{"compound": "pristine C54-TiSi2(001)", "system": "reaction HfCl4 → HfCl3* + Cl* at a full inhibitor layer of bis(dimethylamino)dimethylsilane (bound by SiMe2(NMe2)2 → SiC4H12N* + C2H6N*; 1.3 per nm²), 1.57 nm² supercell, gas pressure 10 Pa", "method": "transition-state theory on rev-vdW-DF2//r²SCAN+rVV10", "remark": "not checked against measurements; from a constrained structure, not a true saddle; other bonds change too; the rate leaves out the wait in a deeper state, so may be far too fast; the slab has a lower form; the top may be a constrained point on the way into the layer; with estimated vibrations", "log10 of the net rate per site in s⁻¹, ignoring competing reactions (150 °C)": 0.1, "log10 of the net rate per site in s⁻¹, ignoring competing reactions (250 °C)": 0.0, "log10 of the net rate per site in s⁻¹, ignoring competing reactions (350 °C)": 0.0}
{"compound": "low-density amorphous structure of InGaZnO4 at 5.24 grams per cubic centimetre", "system": "Zn atom (bonded to 3 O; to 4 O without the defect; 2.25 Å from the defect) at an O vacancy (charge +2; the missing O was bonded to 1 In, 1 Ga and 1 Zn; nearest metals Zn at 2.2 Å, Ga at 3.0 Å, Zn at 3.4 Å, In at 3.4 Å and Zn at 3.4 Å)", "method": "r2SCAN meta-GGA", "remark": "such values missed their lab check; a learned potential made the glass; the structure isn't a minimum in HSE06; includes a lasting rearrangement of the glass", "quadrupole coupling C_Q of ⁶⁷Zn [MHz]": 54.6, "field-gradient asymmetry η": 0.44}
{"compound": "SiCl4 adsorbed on bare Si0.5Ge0.5(100), with buckled dimers (p(2×2))", "system": "coverage 0.82 per nm², intact", "method": "RPA@PBEsol//r²SCAN+rVV10", "remark": "not checked against measurements; one random arrangement of the alloy; at best metastable, as a reacted form is lower in r2SCAN+rVV10", "adsorption energy (negative if bound) [eV]": -0.38}
{"compound": "the gas-phase dissociative ionization e⁻ + SiMeF2 → SiMeF + F⁺ + 2 e⁻", "method": "r²SCAN-D4//ωB97X-D3(BJ)", "remark": "not checked against measurements", "thermochemical threshold energy at 0 K [eV]": 22.99}
{"compound": "the gas-phase reaction SiCl3OCH(CH3)2 → CH3CHCH2 + SiCl3OH", "method": "ωB97M-V//PBE0-D3(BJ)", "remark": "this method missed its lab check on main-group barriers", "activation enthalpy at 298 K (one step) [kJ/mol]": 219.8}
{"compound": "Si on the Al sublattice at the metastable structure of the Σ5 (310)[001] symmetric tilt boundary in θ-CuAl2", "system": "Al substitutional site, 3.1 Å off the boundary plane, 1 solute/0.91 nm²", "method": "r2SCAN meta-GGA", "remark": "not checked against measurements", "segregation energy from a substitutional site in bulk CuAl2 (negative if bound) [eV]": -0.10}
{"compound": "the reaction COH* → CO* + H* on Mo(321)", "method": "RPBE//rev-vdW-DF2", "activation barrier from the adsorbed reactant [eV]": 0.49}
{"compound": "gaseous Mo(PMe3)", "system": "name: (trimethylphosphine)molybdenum", "method": "PBE0-D3(BJ)//ωB97X-D3(BJ)", "remark": "a ground state's spin is unsure", "electronic energy of the quintet relative to the septet [eV]": 0.47}
{"compound": "fluorine substituting for oxygen in amorphous indium gallium zinc oxide (In:Ga:Zn = 2:3:1)", "system": "at an O site originally bonded to Ga at 1.86 Å, In at 2.05 Å, Ga at 2.23 Å, Fermi level at the conduction band minimum, against ½F2 and ½O2", "method": "DD-PBE0", "remark": "a learned potential made the glass; not checked against measurements; one site in one model; may include the glass's own relaxation", "formation energy (charge +1) [eV]": -0.10, "formation energy (charge -1) [eV]": -0.73}
{"compound": "amorphous In-Ga-Zn-O (In:Ga:Zn = 1:2:1)", "system": "In atom (with a share of the trapped electrons; neighbours O at 2.19, 2.25, 2.25, 2.28 and 2.31 Å; nearest metal Ga at 2.76 Å; 1.67 Å from the defect) at an O vacancy (charge 0; the missing O was bonded to 1 In, 2 Ga and 1 Zn; nearest metals Ga at 1.6 Å, In at 1.7 Å, Ga at 2.5 Å, Zn at 2.6 Å and In at 3.8 Å)", "method": "LAK ΔSCF on r²SCAN geometries", "remark": "not checked against measurements; a learned potential made the glass", "core-level In 3d binding-energy shift (relative to its element's mean in the defect-free film) [eV]": -0.36}
{"compound": "polar orthorhombic (Pca21) ZrO2 with Be on 3.12% of the cation sites and compensating vacancies on 1.56% of the O sites", "system": "(001) film at -2% biaxial strain, one quasi-random Zr31BeO63 cell", "method": "r2SCAN meta-GGA", "remark": "not checked against measurements", "lattice constant a [Å]": 5.180, "lattice constant b [Å]": 4.987, "lattice constant c [Å]": 5.156}
{"compound": "NH3-assisted hydrolysis of the Si–N bond in the silicon nitride cluster model Si(NHSiH3)2(OH)-NHSiH3 in aqueous solution", "system": "3 extra explicit H2O, [etchant] = 1 M, associative pathway", "method": "ωB97M-V/C-PCM//B3LYP-D4", "remark": "this method missed its lab check", "Gibbs energy of the third intermediate relative to the separated reactants (adduct, 25 °C) [kJ/mol]": 41.8, "Gibbs energy of the product complex relative to the separated reactants (25 °C) [kJ/mol]": -7.3}